Simulation summary

Ra2ZrSi2O8 (P4bm), temperature: 300
functional: r2SCAN meta-GGA
lattice thermal conductivity in its best direction at 300 K by the Boltzmann equation in r2SCAN: 1.24 W/(m K)
mean lattice thermal conductivity with one isotope of each element at 300 K by the Boltzmann equation in r2SCAN: 1.03 W/(m K)
share of the heat-carrying phonons' scattering that is by four-phonon collisions at 300 K by the Boltzmann equation in r2SCAN: 20.8 %
free path beyond which half of the heat is carried at 300 K by the Boltzmann equation in r2SCAN: 1.3 nm
lattice thermal conductivity along a at 300 K by the Boltzmann equation in r2SCAN: 1.24 W/(m K)
lattice thermal conductivity along b at 300 K by the Boltzmann equation in r2SCAN: 1.24 W/(m K)